DFT results

We ran DFT (r2SCAN) on a (121)-oriented Hg2SnSiP4 surface (space group I-4) and found that its surface energy is 0.67 J/m².